At the HISS level, a N interstitial in monoclinic ZrO2 (spin-polarized, total moment 0 μB at charge state -1 and 1 μB at charge state -2) (remark: a lower electronic state was found; one charge is never the lowest (negative U); one vibration describes it poorly; the carrier changes its orbital on the way; the host also self-traps holes; from an extrapolated curve; such barriers missed their lab check, and real ones can be far lower) shows a non-radiative hole-capture barrier by Marcus theory, starting from charge state -2 of 0.18 eV. At the r2SCAN+rVV10 level, a free-standing Hf0.5Zr0.5O2 slab (parent phase: monoclinic P21/c, orientation: (001), cation layers: 6) (Hf and Zr in alternate planes, 2×1 cell, bare, doped with 1 Ce for Hf per 53 Å² cell, dopants in the second cation layer at the face with the lower vacuum level before doping) (remark: not checked against measurements) shows a mean effective co-ordination number of cerium of 6.3, a ⟨d_bond⟩ of Ce of 2.251 Å, an avg. Ce partial charge (Bader) of 2.40 e and an average change in the vectors between bonded atoms far from any dopant of 0.02 Å. At the optB86b-vdW on r2SCAN geometries level, dissolved Ge in NbN (P-6m2) (rich limits set by the pure elements or spontaneous vacancies, ignoring other compounds) (remark: the same calculation in r2SCAN missed its lab check; this route is in doubt) shows an equilibrium activation energy Q for diffusion via N vacancies in the Nb-rich limit, measured from its lowest-energy site of 5.23 eV and an equilibrium E_a for N-vacancy-assisted diffusion from the ground-state site, N-rich of 12.56 eV. At the HSE06 hybrid DFT level, a Ti substitutional on Al adjacent to a S substitutional on N in wurtzite AlN (charge 0, spin 1, about C3v symmetry, nucleus: N with 4 Al at 1.93 to 1.94 Å and 1 Ti at 2.42 Å, 2.42 Å from the atom with the most spin) shows a ¹⁴N principal hyperfine coupling constant (smallest in magnitude) of -0.69 MHz, a principal component of A(¹⁴N) with the second-largest magnitude of -0.69 MHz, a ¹⁴N hyperfine A-tensor eigenvalue with the largest absolute value of -1.83 MHz and a part of the ¹⁴N hyperfine constant a_iso due to core-electron spin polarization of -0.31 MHz. According to r2SCAN ΔSCF on r2SCAN+rVV10 geometries, a C atom (in C3H8N; bonded to 2 H, N and C; one of 2 alike) of reacted Hf(NEtMe)4 (split into C6H16HfN2 (on O and Si) and 2 × C3H8N (on Si)) on dried amorphous SiO2 substrate with exposed, strained silicon sites and 1.4 × 10¹⁴ free OH groups per cm² (θ = 0.69 nm⁻²) (remark: not checked against measurements; one small patch, and a learned potential made the glass; the surface is metastable, as it has a lower form; other products may be lower) has an E_B(C 1s) − E_B(C 1s of C bonded to 2 H, N and C in gas-phase Hf(NEtMe)4) of 0.29 eV. According to G0W0@r2SCAN + r2SCAN relaxation energies, a Ru interstitial in AlInP2 (No. 115) (remark: a lower state may be missing; less sure for a partly filled d or f shell; not converged with the cell's size; not checked against measurements) has a (+2/+1) defect level above the top of the valence band of 0.71 eV. At the r2SCAN meta-GGA level, a Ga atom (bonded to 4 O; 2.91 Å from the defect) at an O vacancy (charge 0; the missing O was bonded to 2 In and 1 Ga; nearest metals Ga at 1.5 Å, In at 2.4 Å, In at 2.5 Å, Zn at 2.9 Å and Ga at 2.9 Å) in In-Ga-Zn oxide (amorphous, 2:3:1 metal atomic ratio) (remark: such values missed their lab check; a learned potential made the glass) shows a nuclear quadrupole coupling constant C_Q of ⁷¹Ga of -10.2 MHz and an electric-field-gradient (EFG) asymmetry η of 0.76. At the optB88-vdW//rev-vdW-DF2 level, Co(acac)3 adsorbed on Co/Si-terminated CoSi(100) precovered with 5.1 Cl per nm² (1.56 nm² cell, acac: acetylacetonate) (remark: the same calculation in rev-vdW-DF2 missed its lab check on clean surfaces) shows an adsorption energy ΔE_ads (exothermic negative) of -0.96 eV. At the r2SCAN meta-GGA level, interstitial O near the interface of amorphous ZrO2 on amorphous Al2O3 (0.9 Å into the amorphous Al2O3 from interface 1, bonded to 2 Al + 1 Zr at charge +2, bonded to 3 Al at charge -2) (remark: one site in one model; a metastable level in HSE06; not converged with the cell's size; its depth differs with its charge; the same calculation in HSE06 missed its lab check) shows a (-1/-2) charge transition level above the VBM of amorphous ZrO2 of 0.87 eV. At the LAK on r2SCAN geometries level, GaP (F-43m) at 6.25% Ge occupancy of the P site (1.5×10²¹ Ge atoms per cm³) (periodic dopants in the neutral charge state, lattice vectors of the r2SCAN-relaxed undoped host, spin-orbit effects omitted) (remark: the same calculation in HSE06 missed its lab check) shows a rigid-band m*_opt of the dopant-free host at matched hole concentration of 0.510 m_e and an unscreened Drude plasma frequency of the pure host with equivalent rigid-band hole doping of 2.04 eV. According to LAK on r2SCAN geometries, an O atom (bonded to 3 In and 1 Ga; 2.41 Å from the defect) at an O vacancy (charge +2; the missing O was bonded to 3 In and 1 Ga; nearest metals Ga at 2.0 Å, In at 2.3 Å, In at 2.7 Å, In at 2.8 Å and In at 3.1 Å) in amorphous In-Ga oxide (In:Ga = 3:1) (remark: such values missed their lab check; a learned potential made the glass) has a ¹⁷O C_Q of 2.85 MHz. According to harmonic transition-state theory on RPBE//rev-vdW-DF2, N2O(ads) → NO(ads) + N(ads) on Mo(110) at a CO precoverage of 10.7 nm⁻² (cell cross-section 1.12 nm^2) (remark: an adsorbed state may be short-lived; the barrier may be too high, as the path starts above the reactants' lowest state; the reactant is unbound in this method, so this means little) has a log₁₀ of the forward rate constant k_f (s⁻¹) at 200 °C of 11.6, a log₁₀ of the forward rate constant k_f (s⁻¹) at 300 °C of 12.0 and a log₁₀ of the forward rate constant k_f (s⁻¹) at 400 °C of 12.2. According to PBEsol on HSE06 geometries, a Cu interstitial adjacent to a La substitutional on Hf in baddeleyite-type HfO2 (charge +1, spin 1/2, about C1 symmetry, nucleus: Hf with 7 O at 2.05 to 2.23 Å and 1 Cu at 2.56 Å, 2.56 Å from the atom with the most spin) (remark: hardly checked against measurements for such a metal; the isotropic part lacks core polarization) has an isotropic component of the ¹⁷⁷Hf hyperfine tensor of -5.59 MHz and a ¹⁷⁷Hf anisotropic hyperfine parameter b (A∥ = a + 2b) of -0.22 MHz. According to HSE06+D3(BJ), O at an interstitial site near the interface between the WSe2 monolayer and its amorphous HfO2 overlayer (0.2 Å into the monolayer WSe2 from interface 1, bonded to 1 Hf + 1 Se at charge 0, bonded to 3 Hf at charge -2) (remark: one site in one model; one charge is only metastable; the defect moves or rebonds away from this site; its depth differs with its charge; this method missed its lab check) has a (-1/-2) charge transition level above the VBM of amorphous HfO2 of 1.15 eV and a (-1/-2) charge transition level below the CBM of amorphous HfO2 of 4.41 eV. At the HSE06 on r2SCAN geometries level, an O atom (bonded to 1 In and 2 Ga at 1.82 to 2.22 Å) in amorphous InGaO_x (In/Ga = 1/2) (defect-free, melt-quenched sample 6) (remark: such values missed their lab check; a learned potential made the glass) shows a ¹⁷O C_Q of 5.21 MHz. According to r2SCAN+rVV10, the band of the symmetric Si-N stretch of NH bonded to two Si (mixed with the rock of CH3 bonded to Si; Si-C stretch of CH3 bonded to Si; one mode per cell) at the reacting site after the step N-H* + SiMe3(NMe2) → N-SiMe3* + HNMe2 on Si(100)-(2×1) with coadsorbed NH2 and H (one pair per dimer, all NH2 along one edge of the dimer row) (supercell cross-section 1.2 nm²) (remark: not checked against measurements; the product may have lower forms) has a per-cell infrared absorption intensity for light polarized normal to the surface of 0.1 km/mol. According to LAK on r2SCAN geometries, an O atom (bonded to 1 In, 1 Ga and 2 Zn; 3.04 Å from the defect) at an O vacancy (charge 0; the missing O was bonded to 2 Ga and 1 Zn; nearest metals Ga at 1.5 Å, Ga at 1.5 Å, Zn at 2.0 Å, Ga at 2.9 Å and Zn at 3.5 Å) in In-Ga-Zn oxide (amorphous, 1:3:2 metal atomic ratio) (remark: such values missed their lab check; a learned potential made the glass) has a ¹⁷O C_Q of -2.49 MHz. According to ωB97M-V//ωB97X-D3(BJ), IrCl(CO)2 + CH3CH2I → Ir(C2H5)ClI(CO)2 (gas phase, oxidative addition) (remark: this method missed its lab check on activation energies; backside and radical paths weren't searched) has an enthalpy barrier at 298 K with respect to the free reactants on the singlet potential energy surface of 7.1 kJ/mol. At the r2SCAN meta-GGA level, an O atom (bonded to 1 Ga and 3 Zn; 2.26 Å from the defect) at an O vacancy (charge +2; the missing O was bonded to 1 Ga and 2 Zn; nearest metals Zn at 1.7 Å, Ga at 2.6 Å, Zn at 3.1 Å, Zn at 3.2 Å and Ga at 3.3 Å) in amorphous GaZnO_x (Ga/Zn = 1/2) (remark: such values missed their lab check; a learned potential made the glass; the sign means little, as η is near 1) shows a ¹⁷O C_Q of -1.21 MHz and an electric-field-gradient (EFG) asymmetry η of 0.93. At the LAK on r2SCAN geometries level, rutile-phase GeO2 (space group P42/mnm) with 2.08% of the Ge atoms replaced by Nb (7.5×10²⁰ cm⁻³) (periodic dopants in the neutral charge state, lattice vectors of the r2SCAN-relaxed undoped host, spin-orbit effects omitted) (remark: not checked against measurements; other states lie between the host-like edges) shows a computed change in the gap between the host-like VBM and CBM on doping of 0.115 eV. According to RPBE, S diffusion along the coincidence interface of Ir(111) with bcc Ta(110) (6:5 coincidence cell, rotation angle 19.5°, Ta strained by 0.8% and -1.3%) (remark: the same calculation in r2SCAN missed its lab check; an idealized interface; metastable, as the host can rebuild around the defect; may depend on the cell's width) has a migration energy of the S–vacancy pair on Ir sites along [-101] of 1.95 eV and a migration energy of the S–vacancy pair on Ir sites along [1-21] of 1.95 eV. According to rev-vdW-DF2, Ni(tmeda)Cl2(ads) + AlH3(ads) → Ni(tmeda)Cl(ads) + AlH3Cl(ads) on NiAl(100) with Al termination (tmeda: tetramethylethylenediamine) (remark: this method puts whole depositions too far uphill) has a surface reaction energy ΔE, each adsorbate in its own cell of -0.15 eV. According to HSE06 + transition-state theory with a kT/h prefactor, a regular Si-O bond near the interface of HfO2/nitrided SiO2 on Si(001) (1.4 Å into the amorphous SiO2 from interface 2, the first interface of SiO2 with HfO2, total charge 0, reaction: among the atoms of Si-O + a free H atom, a step that breaks Hf-O and Hf-O and forms Hf-O, Hf-O, Hf-O and O-H) (remark: one path at one site in one model; a more direct path may be much lower; the path may cross electronic states; may include a change elsewhere in the stack; not checked against measurements) has a base-10 logarithm of the zero-point-corrected forward rate in s⁻¹ at 125 °C of -3.1 and a base-10 logarithm of the zero-point-corrected forward rate in s⁻¹ at 400 °C of 3.7. According to rev-vdW-DF2, B in place of one Ti atom 3.1 Å below the Si/Ti-terminated TiSi(210) surface (axes b < c < a, B relaxes off the site) (remark: this method missed its lab check on pure metals; metastable, as the impurity lies lower away from the site) has a ΔE_sub (B from BH3(g) − 3/2 H2(g), Ti to Ti(s)) of 3.31 eV and an energy of segregation from the corresponding site 5.1 Å deep to this site (negative if favorable) of 0.64 eV. At the r2SCAN+rVV10//rev-vdW-DF2 level, CHC(O)CCHO* dissociation to CC(O)CCHO* + H* at the (100) surface of iridium (remark: not checked against measurements) shows a surface reaction energy ΔE, each adsorbate in its own cell of 0.21 eV. According to transition-state theory on HSE06-D3(BJ) on r2SCAN+rVV10 geometries, one Ar atom on free-standing monolayer 1H-WS2 with a vacancy of one W and three of its S neighbours (cut from the upper face) (remark: not checked against measurements; the defect has reconstructed, with an atom moved to another site; rough, by a factor of ten or more; no tunnelling) has a log10 of the permeation rate per pore in s⁻¹ from the gas at 1 bar and 25 °C of -63.2 and a log10 of the permeation rate per pore in s⁻¹ from the gas at 1 bar and 400 °C of -24.6. According to r2SCAN+rVV10, 4-atom Re cluster on a free-standing MoS2 monolayer with 1/16 of the top-layer S atoms removed (most stable cluster geometry obtained, surface reaction not included) (remark: this method missed its lab check; each separated part has a vacancy of its own; rests on an intact structure that is metastable against reacting with the surface) has an energy per atom to break the cluster up completely into isolated adatoms on the surface of 0.47 eV, an energy to remove one atom from the cluster as an isolated adatom of 1.90 eV and a dissociation energy into adsorbed 2-atom and 2-atom clusters of 2.45 eV. At the r2SCAN+rVV10 level, a loss peak (mostly the O-H stretch of hydrogen-bonded OH bonded to three Al) in the infrared difference spectrum (after less before, reacting groups only, field normal to the surface, 20 cm-1 line width) of the step O-H* + HfCl4 → O-HfCl3* + HCl on OH-terminated α-Al2O3(1-102) with 4.1 terminal OH nm⁻² and 4.1 bridging OH nm⁻² (supercell cross-section 1.2 nm²) (remark: such values missed their lab check in r2SCAN+rVV10; the product may have lower forms) shows a harmonic frequency of 2860 cm-1. At the r2SCAN meta-GGA level, a Ga atom (bonded to 4 O; 2.29 Å from the defect) at interstitial H (charge -1; as a hydroxyl; nearest metals Ga at 2.3 Å, Zn at 2.5 Å, Ga at 2.5 Å, Ga at 2.8 Å and Zn at 3.0 Å) in In-Ga-Zn oxide (amorphous, 1:1:2 metal atomic ratio) (remark: not checked against measurements; a learned potential made the glass; metals trap two of the electrons, and in HSE06 such forms are almost never as stable as charge +1; includes a lasting rearrangement of the glass; without the cell's charged background, about 0.2 eV higher per unit of positive charge; with the core hole its sign may differ) shows an initial-state contribution to the Ga 1s binding energy shift from the average over Ga atoms in the defect-free film of 0.00 eV and a Ga 1s BE shift (initial state only, same atom, defective minus pristine) of -0.36 eV. At the transition-state theory on HSE06-D3(BJ)//r2SCAN+rVV10 level, the reaction O-TiCl3* + H2O → O-TiCl2(OH)* + HCl (co-reactant's ligand exchange; following O-H* + TiCl4 → O-TiCl3* + HCl; the grafted Ti is bonded to one O and two OH of the surface) on hydroxylated hexagonal La2O3(0001), with 10.0 OH per nm² (1.20 nm² cell) (remark: r2SCAN+rVV10 missed its lab check on barriers; the barrier may be largely the molecule's release from another site; the products lie above the transition state) shows a log10 of the number of barrier crossings per second per free site from the gas at 1 Torr, 200 °C of 2.8, a log10 of the number of barrier crossings per second per free site from the gas at 1 Torr, 300 °C of 2.8, a log10 of the number of barrier crossings per second per free site from the gas at 1 Torr, 400 °C of 2.9, a log10 of the rate coefficient in s⁻¹ for crossing the barrier out of the adsorbed state at 100 °C of 1.3, a log10 of the rate coefficient in s⁻¹ for crossing the barrier out of the adsorbed state at 200 °C of 4.0 and a log10 of the rate coefficient in s⁻¹ for crossing the barrier out of the adsorbed state at 300 °C of 5.7. According to ωB97X-D3(BJ), the gas-phase ligand exchange ReF6 + SiH(CH3)3 → ReHF5 + SiF(CH3)3 has an entropy of reaction at 298 K and 1 bar of 23.4 J/(mol K) and a change in zero-point energy on reaction of 2.7 kJ/mol. At the HSE06 hybrid DFT level, a Ba substitutional on Al in AlGa3P4 (No. 215) (ordered phase of the alloy) (remark: not checked against measurements) shows a ZPL energy for electron capture by the 0 charge state of 1.41 eV, a reorganisation energy λ for electron capture by a centre of charge 0 of 0.31 eV, an average phonon energy for electron capture in charge state 0 of 20 meV, a Huang–Rhys factor S (lower bound, electron capture, q = 0) of 15.1, a classical barrier height E_b for radiationless electron capture at defect charge 0 of 0.99 eV and a peak emission energy E_em for electron capture at charge 0 (if radiative) of 1.10 eV.